Formula; Symmetry; Case; Functional; Remark; ΔHf [eV atom⁻¹]; experiment
ZrTiTa2V4Ge4; Pmm2; superlattice with 1/1 periodicity; AM05; doubtful: it includes the strain energy of another functional's geometry; -0.56; -
beta-V2N; -; -; RPA@r2SCAN; -; -0.97; formation enthalpy -264.5 kJ/mol (298 K)